hexagonal La2O3 (space group P-3m1), Zn on La's site, charge 0, spin 1/2, about Cs symmetry by r2SCAN on HSE06 geometries (remark: a lower, rearranged state exists) -> net spin on all the La atoms -0.01 electrons, net spin on all the O atoms 1.01 electrons, net spin on all the Zn atoms 0.00 electrons
pre-reaction complex of the gas-phase protolysis Zn(C<sub>2</sub>H<sub>5</sub>)<sub>2</sub> + (CH<sub>3</sub>)<sub>3</sub>CNH<sub>2</sub> → Zn((CH<sub>3</sub>)<sub>3</sub>CNH)(C<sub>2</sub>H<sub>5</sub>) + C<sub>2</sub>H<sub>6</sub>, spin singlet by ωB97X-D3(BJ) -> entropy at 298 K and 1 bar relative to the separated reactants -176.6 J/(mol K), total Hirshfeld charge on the first reactant's atoms -0.20 e
Si(100)-(2×1) with two H atoms per dimer, one at each end, N atom (in a molecule with no bond to the surface; bonded to 2 C and Ta; N-C 1.45 Å, N-Ta 1.98 Å) of intact adsorbed Ta(NMe2)5, surface coverage 0.85 nm⁻² by r2SCAN ΔSCF on r2SCAN+rVV10 geometries (remark: its lab check passed, but had no case like this) -> core-level N 1s binding energy (from the vacuum level of the adsorbate-free surface, calibrated to one measured line) 402.67 eV
chlorinated α-Al<sub>2</sub>O<sub>3</sub>(0001) (terminal Cl: 5.1 nm⁻², bridging OH: 5.1 nm⁻²), etch step *AlCl + HF(g) → *AlCl-F + H (on 1 O) (HF splitting its H-F bond), 1.37 nm² surface cell by r2SCAN+rVV10 (remark: not checked against measurements) -> adsorption energy before reaction (negative if bound) -0.52 eV, reaction energy (from the separated reactants to the product) -0.47 eV, energy of the same dissociation (from the separated reactants to its lowest product found, which may be bonded otherwise than in the equation) -0.75 eV